First-principles data

Compound	System	Theory	Remark	¹⁷O NMR quadrupolar coupling parameter C_Q [MHz]
InGaZnO4 in the amorphous state	O atom (bonded to 1 In, 1 Ga and 1 Zn; 2.95 Å from the defect) at an O vacancy holding one H (charge -1; as H on metal; the missing O was bonded to 2 Ga and 1 Zn; nearest metals Ga at 1.9 Å, Zn at 2.1 Å, Ga at 2.7 Å, Ga at 3.1 Å and Zn at 3.4 Å)	LAK on r2SCAN geometries	such values missed their lab check; a learned potential made the glass; it may ionize in a larger cell; metals trap two of the electrons, and in HSE06 such forms are almost never as stable as charge +1	3.35